Calculated properties

With r²SCAN, we obtain for a (001) film of NiAu (about 14 Å thick, with Pd for the outermost Au) an electronic DOS in a window of about ±0.2 eV centered on the Fermi energy of 0.634 states/eV per atom, a spin polarisation of the electronic states near the Fermi level of -47.47 % and a maximum local spin moment of 0.903 μ_B.

With HSEsol, we obtain for a nanosheet of NbPtS₂Se₂ in Pm, monoclinic (1 layer thick) an electronic DOS in a window of about ±0.2 eV centered on the Fermi energy of 0.419 states/eV per atom.

Calculations on the Ni₃Pt₄Sn (100) surface in I4/mmm, tetragonal (5.8 Å thick layer) with AM05 yield an electronic DOS in a window of about ±0.2 eV centered on the Fermi energy of 1.465 states/eV per atom, a spin polarisation of the electronic states near the Fermi level of -44.03 % and a maximum local spin moment of 0.597 μ_B.

Calculations on the Ni₈P₂Sc (001) surface in C2/m, monoclinic (6.7 Å thick layer) with GGA-PBEsol yield an electronic DOS in a window of about ±0.2 eV centered on the Fermi energy of 0.643 states/eV per atom.

Calculations on the Mn₃Pt (311) surface in Pm3̄m, cubic (5.4 Å thick layer) with r²SCAN yield an electronic DOS in a window of about ±0.2 eV centered on the Fermi energy of 0.602 states/eV per atom, a spin polarisation of the electronic states near the Fermi level of -40.97 % and a maximum local spin moment of 4.396 μ_B.

Calculations on the TeTi₂ (100) surface in C2/m, monoclinic (14.1 Å thick layer) with GGA-PBEsol yield an electronic DOS in a window of about ±0.2 eV centered on the Fermi energy of 1.020 states/eV per atom.

With DFT-LDA, we obtain for a nanosheet of stage-2 lithiated graphite (C₁₂Li) (1 layer thick) an electronic DOS in a window of about ±0.2 eV centered on the Fermi energy of 0.169 states/eV per atom.

With r²SCAN, we obtain for the Mg₄Rh₅Sc (110) surface in P4/mmm, tetragonal (6.6 Å thick layer) an electronic DOS in a window of about ±0.2 eV centered on the Fermi energy of 0.764 states/eV per atom.

With HSE12s, we obtain for Ag₂W₅ in C2/m, monoclinic an electronic DOS in a window of about ±0.2 eV centered on the Fermi energy of 0.413 states/eV per atom.

Calculations on the FeSc₆Zn₅ (001) surface in Immm, orthorhombic (13.7 Å thick layer) with r²SCAN yield an electronic DOS in a window of about ±0.2 eV centered on the Fermi energy of 0.741 states/eV per atom.

Calculations on the B₂Ir₃ (010) surface in Fdd2, orthorhombic (6.0 Å thick layer) with HSE yield an electronic DOS in a window of about ±0.2 eV centered on the Fermi energy of 0.515 states/eV per atom.

Calculations on the Ir₂RuW₃ (101) surface in P4/mmm, tetragonal (8.0 Å thick layer) with HSE yield an electronic DOS in a window of about ±0.2 eV centered on the Fermi energy of 0.708 states/eV per atom.

Calculations on the Al₄InY₅ (110) surface in P4/mmm, tetragonal (10.1 Å thick layer) with DFT-LDA yield an electronic DOS in a window of about ±0.2 eV centered on the Fermi energy of 0.611 states/eV per atom.

With AM05, we obtain for the (110) surface of Mg3Y4Ru2 in P2/m (13.6 Å film) an electronic DOS in a window of about ±0.2 eV centered on the Fermi energy of 0.792 states/eV per atom.

Calculations on the (10-10) surface of Hf3RhAu2Al3 in P-62m (11.5 Å film) with GGA-PBEsol yield an electronic DOS in a window of about ±0.2 eV centered on the Fermi energy of 0.544 states/eV per atom.

Calculations on the (100) surface of VNi2Ga in I4/mmm (3.9 Å film) with MGGAC yield an electronic DOS in a window of about ±0.2 eV centered on the Fermi energy of 0.770 states/eV per atom.

With GGA-PBEsol, we obtain for the Ni₂PdSc₃ (110) surface in P4/mmm, tetragonal (9.0 Å thick layer) an electronic DOS in a window of about ±0.2 eV centered on the Fermi energy of 0.666 states/eV per atom.

Calculations on the F₆MoSr (110) surface in I4/m, tetragonal (8.7 Å thick layer) with AM05 (remark: doubtful: the average over energy may be far from the value at the Fermi level itself, and can even change the other way) yield an electronic DOS in a window of about ±0.2 eV centered on the Fermi energy of 0.814 states/eV per atom.

With DFT-LDA, we obtain for Mn₂O₆Pb in P3̄1m, trigonal (remark: not the ground state) an electronic DOS in a window of about ±0.2 eV centered on the Fermi energy of 0.489 states/eV per atom, a spin polarisation of the electronic states near the Fermi level of 58.19 % and a maximum local spin moment of 2.290 μ_B.

With GGA-PBEsol, we obtain for the (010) surface of PdTeSe in P21/m (9.8 Å film) an electronic DOS in a window of about ±0.2 eV centered on the Fermi energy of 0.431 states/eV per atom.

With SG4, we obtain for a slab cut parallel to the (110) plane of CrNbRuTa (ca. 11 Å thick) an electronic DOS in a window of about ±0.2 eV centered on the Fermi energy of 1.001 states/eV per atom.

With DFT-LDA, we obtain for the Pd₃Se₂ (0001) surface in R32, rhombohedral (13.0 Å thick layer) an electronic DOS in a window of about ±0.2 eV centered on the Fermi energy of 0.670 states/eV per atom.

Calculations on the Cd₂SeTe (100) surface in P4/nmm, tetragonal (6.3 Å thick layer) with GGA-PBEsol yield an electronic DOS in a window of about ±0.2 eV centered on the Fermi energy of 0.374 states/eV per atom.

With r²SCAN, we obtain for RhRuSi₂Sr in I4̄m2, tetragonal an electronic DOS in a window of about ±0.2 eV centered on the Fermi energy of 0.416 states/eV per atom.

With GGA-PBEsol, we obtain for the (100) surface of CaPtCuGa2 in I-4m2 (6.2 Å film) an electronic DOS in a window of about ±0.2 eV centered on the Fermi energy of 0.472 states/eV per atom.

With DFT-LDA, we obtain for the (11-20) surface of RuPt in R-3m (5.4 Å film) an electronic DOS in a window of about ±0.2 eV centered on the Fermi energy of 1.620 states/eV per atom.

With GGA-PBEsol, we obtain for Ag₄La₅ in C2/m, monoclinic an electronic DOS in a window of about ±0.2 eV centered on the Fermi energy of 1.253 states/eV per atom, a Hill shear modulus of 12.90 GPa, a Hill-averaged Young's modulus of 35.48 GPa, a Poisson's ratio (Voigt–Reuss–Hill average) of 0.375, a longitudinal sound speed in the polycrystalline material of 2.968 km/s and an isotropic aggregate V_S of 1.328 km/s.

Calculations on the As₂CuPdSr₂ (112̄0) surface in P6̄m2, hexagonal (4.2 Å thick layer) with r2SCAN+rVV10 (remark: doubtful) yield an electronic DOS in a window of about ±0.2 eV centered on the Fermi energy of 0.737 states/eV per atom.

With r2SCAN+SOC, we obtain for the PdScY (101̄0) surface in P6̄2m, hexagonal (12.2 Å thick layer) an electronic DOS in a window of about ±0.2 eV centered on the Fermi energy of 1.174 states/eV per atom.

Calculations on the (100) surface of SrPdIn4 in P21/m (13.2 Å film) with HSE yield an electronic DOS in a window of about ±0.2 eV centered on the Fermi energy of 0.350 states/eV per atom.

Calculations on the Al₃LaSc₂ (110) surface in P4/mmm, tetragonal (7.3 Å thick layer) with GGA-PBEsol yield an electronic DOS in a window of about ±0.2 eV centered on the Fermi energy of 1.054 states/eV per atom.

Calculations on the AuPd₂Y₂ (100) surface in P4/mbm, tetragonal (11.1 Å thick layer) with r²SCAN (remark: doubtful) yield an electronic DOS in a window of about ±0.2 eV centered on the Fermi energy of 0.560 states/eV per atom.